| Compound | Space group | Case | Theory | Remark | Result |
|---|---|---|---|---|---|
| InGaAlP3 | Cm | uniaxially strained by -0.5% along [010] | PBEsol | doubtful | effective mass of electrons 0.35 m_e |
| CoCuAl | Imma | 12 GPa | PBEsol | - | unit-cell edge length a 4.502 Å; b-axis length 4.617 Å; lattice constant c 6.603 Å; density ρ 7.233 g/cm^3; mean nearest-neighbour distance 2.410 Å |
| BaCaFe2O6 | P4/mmm | ferromagnetic | PBEsol | - | largest local spin magnetic moment μ_spin 2.757 μB |
| In2S3 (indium sulfide) | R-3m | +1.5% (0001) biaxial strain, out-of-plane dimension fixed | LDA | - | strain energy per atom 5.082 meV per atom; average of the two in-plane principal stresses (tension taken as positive) 2.472 GPa |
| W4AlC3 | P63/mmc | - | PBE | - | electronic density of states near the Fermi level (within about 0.4 eV) 0.563 states/eV per atom |
| Sc2TiNbAg4 | Pmm2 | - | PET-OMat-S (machine-learned potential) | - | atomic volume 18.7 Å³ per atom |
| SnSiO4 | Cmmm | - | PBE | - | calculated Eg^dir 1.786 eV |
| InGa3Al2N6 | Cm | +2% isotropic strain within the (001) plane | PBE | - | unit-cell edge length a 12.21 Å; b-axis length 3.304 Å; lattice constant c 7.612 Å; density ρ 5.184 g/cm^3; mean nearest-neighbour distance 1.954 Å; minimum first-shell distance around Ga 1.942 Å |
| SnSi4C5 | P3m1 | +1.6% isotropic strain within the (0001) plane | GFN1-xTB (tight binding) | without LO-TO splitting | ω_max(Γ) 849 cm-1 |
| PtCu5 | C2/m | - | MEAM (force field) | - | atomic volume 12.5 Å³ per atom |
| BaFe2P2 | I4/mmm | - | PBEsol | - | ρ0λ along c 27.57 10⁻¹⁶ Ω m² |
| HgZnS2 | Cm | -1.5% biaxial strain in the (010) plane | r2SCAN | - | unit-cell edge length a 14.55 Å; b-axis length 4.031 Å; lattice constant c 9.478 Å; density ρ 6.136 g/cm^3; mean nearest-neighbour distance 2.395 Å; minimum first-shell distance around S 2.329 Å |